How well do first-principles methods describe ZnMn2Se4 (Fd-3m)?

Lattice constant a: calculated: DFT (PBEsol) 10.45 Å; DFT (PBE) 10.69 Å | experiment: 10.9 Å (spinel)